Calculations on TlPtMgSc (F-43m) with DFT (r2SCAN) yield a formation energy of -0.52 eV per atom. With DFT (PBEsol), we obtain for Au2SrNa (Fm-3m) a formation energy of -0.47 eV per atom. With DFT (r2SCAN), we obtain for Na4Sn4(C2O4)3F6 (P-1) a formation energy of -1.79 eV per atom. Calculations on CaBaF6 (P2/m) with r2SCAN+rVV10 yield a formation energy of -3.11 eV per atom. Calculations on ZnAgKAs4 (I-4m2) with r2SCAN+rVV10 yield a formation energy of -0.12 eV per atom. With DFT (PBEsol), we obtain for VNi2S4 (I-42m) a formation energy of -0.60 eV per atom. Calculations on rock-salt CaO (Fm-3m) with DFT (r2SCAN) yield a formation energy of -3.22 eV per atom. Measurements on it find a formation enthalpy of -635.09 kJ/mol. Calculations on ScCdRbTe3 (R-3m) with DFT (r2SCAN) yield a formation energy of -1.15 eV per atom. With DFT (r2SCAN), we obtain for GaLi3Rb2O4 (Ibam) a formation energy of -1.93 eV per atom. With r2SCAN+rVV10, we obtain for SnCdCs2F6 (Fm-3m) a formation energy of -2.70 eV per atom. With DFT (r2SCAN), we obtain for ZnCu2SbSe4 (I-42m) a formation energy of -0.32 eV per atom. With DFT (r2SCAN), we obtain for Li2NH (P21/m) a formation energy of -0.56 eV per atom. Experimentally, Li2NH (cubic) has a formation enthalpy of -221 kJ/mol (298 K). Calculations on L21 AlTiPd2 with DFT (r2SCAN) yield a formation energy of -0.77 eV per atom. Calculations on LaBe2 (P6/mmm) with r2SCAN+rVV10 yield a formation energy of 0.23 eV per atom. Calculations on IrLaAsO (P4/nmm) with DFT (r2SCAN) yield a formation energy of -2.04 eV per atom. Calculations on WVNaO6 (Ima2) with DFT (r2SCAN) yield a formation energy of -2.35 eV per atom. With r2SCAN+rVV10, we obtain for GaAcO (I41/amd) a formation energy of -2.25 eV per atom. Calculations on AlZnLi4 (P3m1) with DFT (r2SCAN) yield a formation energy of -0.15 eV per atom. Calculations on CdZr2Te (Fm-3m) with r2SCAN+rVV10 yield a formation energy of -0.26 eV per atom. Calculations on Na2TiO3 (C2/c) with r2SCAN+rVV10 yield a formation energy of -2.67 eV per atom. When Na2TiO3 (phase not stated) is measured, the formation enthalpy is -1591.2 kJ/mol (298 K). With r2SCAN+D4, we obtain for CuYOS (Cmme) a formation energy of -2.25 eV per atom. Calculations on 1T-TaTe2 (P-3m1) with r2SCAN+rVV10 yield a formation energy of -0.39 eV per atom. With DFT (r2SCAN), we obtain for Sc2SrBa2O6 (I4/mmm) a formation energy of -3.36 eV per atom. Calculations on SnSc2B2 (P-6m2) with DFT (r2SCAN) yield a formation energy of -0.75 eV per atom. With r2SCAN+rVV10, we obtain for BeFeLaB (Pc) (no spin) a formation energy of 0.02 eV per atom. With rev-vdW-DF2, we obtain for TiBrF3 (Cmc21) a formation energy of -2.87 eV per atom. Calculations on TiBa2GeO6 (Fm-3m) with DFT (r2SCAN) yield a formation energy of -2.88 eV per atom. Calculations on AlB2-type LuB2 (P6/mmm) with DFT (r2SCAN) yield a formation energy of -0.77 eV per atom. With DFT (PBEsol), we obtain for Pb3RhSr (P4/nmm) a formation energy of -0.27 eV per atom. Calculations on Ba6P2NCl3 (C2/m) with DFT (r2SCAN) yield a formation energy of -1.81 eV per atom. Calculations on PdRh4Mg2B2As (P4/mbm) with DFT (r2SCAN) yield a formation energy of -0.56 eV per atom. Calculations on Au2HgP2 (Cmcm) with r2SCAN+rVV10 yield a formation energy of -0.17 eV per atom.